Formula; Space group; Case; Method; Remark; Result
the gas-phase dissociative ionization e⁻ + HfCpH3 → HfH3⁺ + Cp + 2 e⁻; -; -; r2SCAN-D4//ωB97X-D3(BJ); not checked against measurements; thermochemical threshold E_th(0 K) 12.23 eV
pristine (100) surface of TiN; -; "reaction Mo(PhEt)2 → Mo(PhEt)* + PhEt* (Mo(PhEt)2 = bis(ethylbenzene)molybdenum) at a full inhibitor layer of acetylacetone (enol) (bound by Hacac → C5H7O2* + ½ H2; 3.4 per nm²), 1.78 nm² periodic slab, gas held at 10 Pa"; transition-state theory on r2SCAN+rVV10; "not checked against measurements; a surface atom is drawn up, over an unknown barrier; from a constrained structure, not a true saddle; with estimated vibrations"; "log10 of the prefactor of the reaction from the adsorbed state in s⁻¹ at 250 °C 12.8; base-10 logarithm of the unimolecular rate constant from the adsorbed state in s⁻¹ at 250 °C -62.6"
gas-phase dissociative electron attachment e⁻ + InCl3(NMe3) → InCl3⁻ + NMe3; -; -; PBE0-D3(BJ)//ωB97X-D3(BJ); not checked against measurements; thermochemical threshold E_th(0 K) -0.92 eV
bare monoclinic HfO2(-111); -; N atom (bonded to 2 H and N, and to Hf of the surface) of intact adsorbed N2H4, coverage 0.76 per nm²; PBEsol ΔSCF on r2SCAN+rVV10 geometries; not checked against measurements; N 1s binding energy shift relative to N bonded to 2 H and N in gas-phase N2H4 1.03 eV
reaction NbH3Cp2(g) + 4/3 Si3H8(g) → NbSi2(s) + 2 cyclo[CH(SiH3)CHCHCHCH](g) + 23/6 H2(g); -; -; optB88-vdW//rev-vdW-DF2; this method missed its lab check, putting depositions too far uphill; "reaction energy without zero-point or thermal corrections -0.72 eV; reaction free energy at 200 °C with each gas at 1 bar -2.74 eV; reaction free energy at 300 °C with each gas at 1 bar -3.13 eV; reaction free energy at 400 °C with each gas at 1 bar -3.52 eV"
Ge–O bond scission in GeCl3-OGeH3, a molecular model of GeO2, via acidic hydrolysis with H3O⁺ in water; -; with 3 extra explicit water molecules and 1 M etchant, via an associative route; LC-ωPBE-D3(BJ)/SMD//B3LYP-D4; this method missed its lab check; "Gibbs energy of activation at 25 °C taken as the largest increase from the reactants or any preceding minimum 71.3 kJ/mol; log10 of the Eyring rate constant per bond (s⁻¹) at 25 °C and 1 M etchant 0.3"
reaction TaI5(g) + 7/3 [AlI3]2(g) + 7 H2(g) → Al3Ta(s) + 5/3 AlI3(g) + 14 HI(g); -; -; rev-vdW-DF2; this method missed its lab check, putting depositions too far uphill; "reaction energy without zero-point or thermal corrections 12.60 eV; reaction free energy at 200 °C with each gas at 1 bar 8.23 eV; reaction free energy at 300 °C with each gas at 1 bar 7.43 eV; reaction free energy at 400 °C with each gas at 1 bar 6.64 eV"
monoclinic (P21/c) Hf0.5Zr0.5O2 with B on 12.5% of the cation sites and compensating vacancies on 3.12% of the O sites; -; stress-free, one quasi-random Hf14Zr14B4O62 cell; HSE06 hybrid DFT; -; "⟨ε^S⟩, static relative permittivity 16.2; lowest principal static dielectric constant at constant strain 14.3; ε_2^S (static, ε_1^S ≤ ε_2^S ≤ ε_3^S, principal values) 16.5; maximum principal value of the clamped static dielectric tensor (constant strain) 17.9"
freestanding ZrO2 membrane with (011) faces and 8 cation layers, derived from the monoclinic P21/c polymorph; -; O adatoms bound as peroxide, 1 per 38 Å² on each surface; r2SCAN+rVV10; not checked against measurements; "mean bond length of peroxide O bound to 3 cations (at the surface) 2.33 Å; mean Bader charge of peroxide O bound to 3 cations (at the surface) -0.76 e"
amorphous InGaZnO4 (a-InGaZnO4); -; "O atom (bonded to 3 In; 3.09 Å from the defect) at interstitial H (charge +1; as a hydroxyl; nearest metals Ga at 2.5 Å, Zn at 2.6 Å, Zn at 2.7 Å, In at 2.7 Å and Zn at 3.1 Å)"; HSE06 on r2SCAN geometries; "such values missed their lab check; a learned potential made the glass"; ¹⁷O NMR quadrupolar coupling parameter C_Q 4.76 MHz
single Cu atom on freestanding pristine monolayer InSe; -; landing site, 64 atoms in the sheet supercell; r2SCAN+rVV10; the spin state depends on the k-mesh; "highest occupied level relative to vacuum on the atom side -4.29 eV; absolute LUMO level on the vacuum scale, atom side -4.22 eV"
In-Zn-O in the amorphous phase (In:Zn at. ratio 1:5); -; "O atom (bonded to 4 Zn; 3.00 Å from the defect) at an O vacancy (charge 0; the missing O was bonded to 4 Zn; nearest metals Zn at 1.5 Å, Zn at 1.8 Å, Zn at 2.0 Å, Zn at 2.4 Å and Zn at 3.2 Å)"; r2SCAN meta-GGA; "not checked against measurements; a learned potential made the glass; with the core hole its sign may differ"; "initial-state O 1s core-level binding energy shift relative to the O average in the defect-free film 0.16 eV; initial-state oxygen 1s core-electron binding energy minus that of the same atom without the defect 0.14 eV"
clean W(110) surface; -; "reaction HfI4 → HfI3* + I* at a full inhibitor layer of butanethiol (bound by BuSH → C4H9* + S* + ½ H2; 2.7 per nm²), less one molecule per cell,, supercell area of 1.48 nm²"; r2SCAN+rVV10; "not checked against measurements; from a constrained structure, not a true saddle; the inhibitors move aside, over an unknown barrier"; "ΔE_TS (vs. separated reactants) -3.47 eV; activation barrier from the adsorbed state 0.10 eV; change in transition-state energy due to the inhibitor (inhibited − uninhibited, most favorable site on each) 1.73 eV"
thermal ALD of Ir on Ir(111) from Ir(acac)(CO)2, then O2; -; doses: 10 Pa for 2 s then 100 Pa for 10 s, with 5 s purges, acac: acetylacetonate; a mean-field microkinetic model on r2SCAN+rVV10//rev-vdW-DF2 (worse than guessing on published processes); "this model missed its lab check; the model has no sink for the precursor's carbon, so any that stays limits growth; no growth of Ir, with solid C favoured; that may be false, as this functional puts deposition too far uphill"; net per-cycle Ir growth at 100 °C 0.00 atoms/nm²
the gas-phase ligand exchange AlH(CH3)2 + AlCl3 → AlH(CH3)Cl + Al(CH3)Cl2; -; -; PW6B95-D3(BJ)//ωB97X-D3(BJ); not checked against measurements; Δ_rH(298 K) -31.8 kJ/mol
gas-phase dissociation SnMe(OH) → SnMe + OH; -; -; r2SCAN-D4//ωB97X-D3(BJ); not checked against measurements; 0 K bond dissociation energy 3.88 eV
Ga-Zn-O in the amorphous phase (Ga:Zn at. ratio 1:1); -; "Ga atom (neighbours O at 1.87, 1.89 and 1.89 Å; nearest metal Zn at 3.07 Å; 1.91 Å from the defect) with the most spin in its sphere at an O vacancy holding one H (charge 0; as H on metal; the missing O was bonded to 2 Ga and 1 Zn; nearest metals Ga at 1.9 Å, Ga at 1.9 Å, Zn at 2.0 Å, Ga at 3.6 Å and Ga at 3.6 Å)"; r2SCAN meta-GGA; "not checked against measurements; a learned potential made the glass; it may ionize in a larger cell; this method's Ga and In couplings were 30 to 70% too small in two measured radicals; the isotropic part lacks core polarization; this form is never the stable one in HSE06"; "⁶⁹Ga isotropic hyperfine coupling constant 3445 MHz; principal hyperfine parameter A_ii(⁶⁹Ga), smallest by absolute value 3378 MHz; ⁶⁹Ga hyperfine principal value (intermediate in magnitude) 3379 MHz; largest-magnitude ⁶⁹Ga A-tensor principal component 3577 MHz"
monoclinic (P21/c) HfO2 with Ta on 12.5% of the cation sites and N on 6.25% of the anion sites; -; stress-free, one quasi-random Hf28Ta4O60N4 cell; DFT-LDA; not checked against measurements; average high-frequency dielectric constant ε_∞ 5.37
gaseous Ir(OH); -; name: hydroxoiridium; B2GP-PLYP-D3(BJ)//ωB97X-D3(BJ); "not checked against measurements; a ground state's spin is unsure; not a one-electron transition, so may not be a spectrum's first strong band"; vertical detachment energy (VDE) of the anion 1.41 eV
initially clean Pd(111) after adsorption of 22.9 H atoms per nm²; -; reaction H(g) → H(surface), cell area 0.79 nm²; rev-vdW-DF2//r2SCAN+rVV10; "r2SCAN+rVV10 missed its lab check; its electronic state is in doubt; r2SCAN+rVV10's magnetism here may be an artefact"; mean energy change of the reaction on going from zero to this coverage -2.77 eV
the aqueous equilibrium [B(HO2)(OH)3]⁻ + H2O2 ⇌ [B(HO2)2(OH)2]⁻ + H2O; -; ligand, in any protonation state: peroxide; ωB97M-V/SMD//B3LYP-D4 with no outer waters; not checked against measurements, and ωB97M-V/SMD's mean absolute error on binding constants is 8.1 log units; "log K_eq at 25 °C 0.9; Δ_rG⦵(25 °C) -4.9 kJ/mol"
Ir_Mo point defect in suspended monolayer 2H-MoS2; -; -; r2SCAN+rVV10; -; stable defect charge q (E_F = midgap) 0.00 e
dissociation of adsorbed MoO2Br2 into adsorbed MoOBr2 and O on Zn-precovered Mo(110) (14.3 Zn atoms per nm²); -; A = 1.12 nm²; optB88-vdW//rev-vdW-DF2; "the same calculation in rev-vdW-DF2 missed its lab check on clean surfaces' barriers; DFT didn't follow the whole path"; "forward activation barrier from the adsorbed reactant 1.16 eV; apparent activation barrier, referenced to the gas-phase reactant -0.29 eV; coverage-induced shift of the transition-state energy from its clean-surface value, both relative to the gas phase 4.74 eV"
Li; Im-3m; averaged over orientations, single crystal with fully diffuse surfaces; RPBE + a Boltzmann size-effect model; not checked against measurements; "line resistivity at 295 K (5 nm CD, aspect ratio 1) 31.0 μΩ·cm; line resistivity at 295 K (10 nm CD, aspect ratio 1) 20.9 μΩ·cm; line resistivity at 295 K (20 nm CD, aspect ratio 1) 15.6 μΩ·cm; line resistivity at 295 K (50 nm CD, aspect ratio 1) 12.3 μΩ·cm"
elementary step CH2C(N)NH* → CH2C(N)N* + H* at the Ni/Si-terminated (111) surface of NiSi; -; -; harmonic transition-state theory on r2SCAN+rVV10//rev-vdW-DF2; "the same calculation in rev-vdW-DF2 missed its lab check on barriers; the surface itself rearranges"; "base-10 logarithm of the forward reaction rate constant in s⁻¹ at 200 °C 0.0; base-10 logarithm of the forward reaction rate constant in s⁻¹ at 300 °C 2.3; base-10 logarithm of the forward reaction rate constant in s⁻¹ at 400 °C 4.0; log₁₀(k_−1/s⁻¹), reverse step, per site with θ = 1 for each reacting adsorbate, T = 300 °C 0.7"
rhombohedral perovskite LaAlO3; -; diffusion of interstitial C, path: the lowest for long-range travel within one plane, charge +4; GGA-PBEsol; "rough, as the host's stress is far from linear; a rival form or path lies close; depends on the cell's size; not checked against measurements"; "lowest eigenvalue of the saddle-point elastic dipole tensor relative to the orientation-averaged ground state (positive for lattice expansion) -13.0 eV; intermediate principal value of the saddle-point elastic dipole tensor relative to the orientation-averaged ground state (positive = expansive) 3.3 eV; largest principal value of the saddle-point elastic dipole tensor relative to the orientationally averaged ground-state dipole tensor (positive for lattice expansion) 24.6 eV"
Ta3B2; No. 127; crystal structure from r2SCAN; PBEsol + Boltzmann transport with a constant mean free path; the same calculation in r2SCAN missed its lab check; "apparent carrier concentration from the magnitude of the mean Hall coefficient at 295 K 2.38 ×10²² cm⁻³; μ_H/λ at 295 K (mean free path λ in nm) 1.79 cm²/(V s)"
Ga-Zn-O in the amorphous phase (Ga:Zn at. ratio 1:2); -; "Ga atom (with a share of the trapped electrons; neighbours O at 1.90, 2.01 and 2.06 Å; nearest metal Zn at 2.57 Å; 1.47 Å from the defect) at an O vacancy (charge 0; the missing O was bonded to 1 Ga and 2 Zn; nearest metals Ga at 1.5 Å, Zn at 1.6 Å, Zn at 2.0 Å, Ga at 3.1 Å and Zn at 3.6 Å)"; r2SCAN meta-GGA; a learned potential made the glass; increase in s-electron count within the atomic sphere relative to the same atom without the defect 0.12
Al2O3; -; Al primary knock-on atom (PKA), corundum structure, PKA coordinated by 6 O, 190-atom supercell at 0 K, recoil direction [0.57 0.43 -1 -0.31], 3° from the direction to a bonded neighbor, impact parameter 0.1 Å with the O atom 1.9 Å ahead, single trajectory, PKA energy 39.1 eV; r2SCAN molecular dynamics; -; "number of aluminum vacancies remaining 0.00; number of oxygen vacancies remaining 1; final N_int + N_off-site + N_antisite 2; number of replacement atoms (excluding antisites) 0.00; final displacement of the primary knock-on atom 0.1 Å"
Sc(Me-amd) adsorbed on Sc/Si-terminated ScSi(010) (axes c < a < b); -; Me-amd: N,N'-dimethylacetamidinate; rev-vdW-DF2; the program warned about an electronic state; "sum of net atomic Bader charges over the adsorbate -0.48 e; adsorbate-induced work function change, one adsorbate per 1.16 nm² 0.03 eV; highest adsorbate normal-mode frequency (harmonic approximation) 3036 cm⁻¹"
clean Ru(0001) surface; -; "reaction Hf(NMe2)4 → C8H23HfN4* + H* (by C-H scission; Hf(NMe2)4 = tetrakis(dimethylamido)hafnium) at a full inhibitor layer of methanethiol (bound by MeSH → CH3S* + ½ H2; 6.3 per nm²), less one molecule per cell,, supercell area of 1.57 nm²"; r2SCAN+rVV10; the inhibitors move aside, over an unknown barrier; "Bader charge of the reacting Ru atom at the transition state 0.09 e; Bader charge of the reacting C atom at the transition state 0.27 e; Bader charge of the reacting H atom at the transition state -0.07 e"
[Cr(OH)2(H2O)3](aq); -; square pyramidal, quintet; ωB97M-V/SMD//B3LYP-D4 with no outer waters; -; "HOMO energy level (E_HOMO) -7.693 eV; LUMO energy (may be a diffuse state) 0.437 eV; continuum solvation free energy ΔG_solv -163.4 kJ/mol; μ 4.07 D"